Computed values

compound & symmetry & system & functional & remark & result \\
\hline
SiH2(NHtBu)2 adsorbed on Si(100)-(2×1), with one H on each dimer atom & - & molecular adsorption, coverage 0.42 nm⁻² & HSE06-D3//r²SCAN+rVV10 & not checked against measurements & energy of adsorption, negative when adsorption is favorable -0.66 eV \\
unsupported (111) nanosheet of 5 cation layers taken from the cubic P$\bar{4}$3m polymorph of ZrO$_2$ & - & double-sided H$_2$O adsorption, 2 per side per 45 Å² cell & r²SCAN on r²SCAN+rVV10 geometries & the same calculation in r2SCAN+rVV10 missed its lab check; the film left that phase as it relaxed, and what it became depends on the search; the bare film was held to its symmetry & E$_{ads}$ per H$_2$O on the clean slab (negative if exothermic) -1.386 eV \\
low-density amorphous InGaZnO$_4$ (4.75 g/cm³) & - & O atom (bonded to 3 In; 3.58 Å from the defect) at interstitial H (charge -1; as H on metal; nearest metals Zn at 1.7 Å, In at 2.1 Å, Zn at 2.9 Å, In at 2.9 Å and Ga at 3.3 Å) & r2SCAN & such values missed their lab check; a learned potential made the glass; usually not the lowest form at this charge & ¹⁷O C_Q 4.54 MHz; quadrupolar asymmetry parameter η$_Q$ 0.62 \\
1T-HfS2 & P-3m1 & interstitial C & HSE06 & a lower state may be missing; this method missed its lab check & transition level (4+/3+) above E$_v$ 0.43 eV; transition level (4+/3+) below E$_c$ 1.40 eV; transition level (3+/0) above E$_v$ 0.64 eV; transition level (3+/0) below E$_c$ 1.20 eV \\
wurtzite-structure Al$_{0.75}$Sc$_{0.25}$N with 8.33% of its cation sites occupied by B & - & (0001)-oriented film at +2% biaxial strain, single Al$_{32}$Sc$_{12}$B$_4$N$_{48}$ special quasirandom structure & PBEsol & not checked against measurements & longitudinal sound velocity v$_{33}$^D 8.66 km/s \\
gas-phase reaction Rh(Me-amd)(cod) → Rh(cod) + Me-amd & - & Me-amd: N,N'-dimethylacetamidinato, cod: 1,5-cyclooctadiene & a collision-limit estimate on ωB97M(2)//PBE0-D3(BJ) & not checked against measurements; far from the other functionals & log10 of an upper bound on the high-pressure rate constant in s⁻¹ at 200 °C -24.3; log10 of an upper bound on the high-pressure rate constant in s⁻¹ at 300 °C -16.5; log10 of an upper bound on the high-pressure rate constant in s⁻¹ at 400 °C -10.9 \\
clean TiN (100) facet & - & reaction Zr(NMe2)4 → C8H23N4Zr* + H* (by C-H scission, with the H going to the surface's N; Zr(NMe2)4 = tetrakis(dimethylamido)zirconium), simulation cell cross-section 1.16 nm² & rev-vdW-DF2//r²SCAN+rVV10 & not checked against measurements & reaction energy from the separated reactants to the adsorbed products -1.50 eV \\
gaseous VMe2⁻ & - & quintet, anion of: dimethylvanadium & PBE0-D3(BJ)//ωB97X-D3(BJ) & the triplet is spin-contaminated, so the true gap may differ much & ΔE(quintet → triplet) excluding zero-point energy 0.33 eV \\
AlH(CH$_3$)$_2$Cl(a) + Cu(a) → AlH(CH$_3$)Cl(a) + Cu(CH$_3$)(a) on θ-CuAl$_2$(001) (Al-terminated) & - & - & harmonic transition-state theory on rev-vdW-DF2 & this method missed its lab check on barriers; further bonds break past the saddle & log10 of the reverse rate coefficient in s⁻¹ per surface site at 300 °C, for unit coverages of the reacting species 4.1 \\
transition state of the gas-phase ligand exchange WH2Cp2 + SiH2Cl2 → WHCp2Cl + SiH3Cl & - & reaction path with spin multiplicity 1 & ωB97X-D3(BJ) & - & interatomic distance R(W-H) of the cleaving bond 2.23 Å; Mayer bond order (MBO) of the W–H bond being broken 0.24; interatomic distance R(Si-Cl) of the cleaving bond 2.48 Å; Mayer bond order (MBO) of the Si–Cl bond being broken 0.48; length of the forming W–Cl bond 3.06 Å; Mayer bond order of the forming W-Cl bond 0.41 \\
AlMe2Cl adsorbed on hydroxylated monoclinic HfO2(-111), with 2.3 terminal OH and 2.3 bridging OH per nm² & - & molecular adsorption, coverage 0.76 nm⁻² & HSE06-D3//r²SCAN+rVV10 & not checked against measurements; counts from the monomer, though the vapour can be largely dimers & energy of adsorption, negative when adsorption is favorable -2.59 eV \\
the gas-phase dissociative electron attachment e⁻ + Ru(allyl)Cl(CO)3 → Ru(allyl)(CO)3⁻ + Cl & - & - & ωB97M-V//ωB97X-D3(BJ) & not checked against measurements & E$_{th}$ (thermochemical, 0 K) 1.63 eV \\
the gas-phase dissociation BCl2(NH3)⁺ → BCl(NH3) + Cl⁺ & - & - & ωB97M-V//ωB97X-D3(BJ) & not checked against measurements & dissociation energy at 0 K 11.79 eV \\
bare Mo(110) slab & - & N,N-dimethylaniline adsorbed, A = 1.12 nm², P = 10 Pa & transition-state theory on rev-vdW-DF2//r²SCAN+rVV10 & this method missed its lab check on desorption & lg θ$_{eq}$ for molecular adsorption at 250 °C, with no reactions considered 0.0 \\
4-formula-unit SrTiO$_3$ perovskite supercell with 1 Hf substituted for Ti & - & (001) film coherently strained to SrRuO$_3$, space group P4, pseudocubic axes a ≤ b, single domain, 0 K, constant strain & r²SCAN+rVV10 with PBEsol's Born charges and ε∞ & this method missed its lab check; functionals give different space groups; for one orientation of the dopants; the cell is polar, so this may be a frozen ferroelectric's response; omits the quantum motion that keeps real SrTiO3 non-polar & out-of-plane ε$_r$ between E = −1 and +1 MV/cm 44.0; out-of-plane induced polarization at 1 MV/cm (stiffer sense) 3.50 μC/cm²; energy-storage density W at 1 MV/cm normal to the film in the stiffer sense 1.69 J/cm³ \\
α-In2Se3-type monolayer of Ga2Se3 at the transition state of uniform reversal with its dipole like the polar form's & - & the polar form is taken with its fourfold metal below and sixfold above, in an applied vertical field D/ε0, positive upward, atoms held fixed & LDA & not checked against measurements & E(-2 V/nm) − E$_{polar}$(-2 V/nm) 106.76 meV per 5-atom cell; E(-1 V/nm) − E$_{polar}$(-1 V/nm) 99.80 meV per 5-atom cell; E(-0.4 V/nm) − E$_{polar}$(-0.4 V/nm) 95.61 meV per 5-atom cell; E(0 V/nm) − E$_{polar}$(0 V/nm) 92.82 meV per 5-atom cell; E(0.4 V/nm) − E$_{polar}$(0.4 V/nm) 90.01 meV per 5-atom cell; E(1 V/nm) − E$_{polar}$(1 V/nm) 85.81 meV per 5-atom cell \\